HSE06 on r2SCAN geometries gives an In atom (bonded to 6 O; 3.53 Å from the defect) at interstitial H (charge -1; as H on metal; nearest metals Ga at 1.6 Å, Ga at 2.2 Å, In at 2.2 Å, Ga at 2.8 Å and Zn at 3.0 Å) in amorphous InGaZnO4 cooled from the melt at 270 K/ps (remark: such values missed their lab check, which had only other elements; a learned potential made the glass; usually not the lowest form at this charge) a ¹¹⁵In NMR quadrupolar coupling parameter C_Q of 241 MHz.